First-principles data

Calculations on the reaction SH* → S* + H* (decomposition of an adsorbed fragment; the group's H moves to a surface As atom that is three or more bonds from its site, and its S atom bonds to a surface Ga atom that is two bonds from its site) at a threefold atom at the trench's edge and the dimer atom that it bears (Ga-SH and As-H) on otherwise bare β2(2×4)-reconstructed GaAs(001) surface (2.55 nm² cell) with transition-state theory on RPBE//r2SCAN+rVV10 (remark: r2SCAN+rVV10 missed its lab check on barriers) yield a log k (base 10, s⁻¹), 400 °C of 5.2, a log k (base 10, s⁻¹), 550 °C of 6.3 and a log k (base 10, s⁻¹), 700 °C of 7.1.
Calculations on the reaction O-SiH(NMe2)2* + H2O → O-SiH(NMe2)(OH)* + HNMe2 (co-reactant's ligand exchange; following O-H* + SiH(NMe2)3 → O-SiH(NMe2)2* + HNMe2; the grafted Si is bonded to one O of the surface) on (0001) surface of α-Al₂O₃, hydroxylated with 15.3 bridging OH per nm² (1.37 nm² cell) with transition-state theory on HSE06-D3(BJ)//r2SCAN+rVV10 (remark: r2SCAN+rVV10 missed its lab check on barriers; a higher saddle may lie on the way) yield a log10(k/s⁻¹) from the adsorbed state at 300 °C of -5.3 and a log10(k/s⁻¹) from the adsorbed state at 400 °C of -2.7.